First-principles data

## In2RuAlO6 (R-3)
hybrid DFT (HSE06) results
total magnetic moment per atom: 0.1 μ_B/atom

## VTi2Si2C5 (P3m1), -1.5% equibiaxial strain in (11-20)
AM05 results
total magnetic moment per atom: 0.0 μ_B/atom